Computed values

Sn2ZnMg3Si2N8 (C2) was studied in PET-MAD-S 1.6 (machine-learned potential), where its K_0 equals 155 GPa.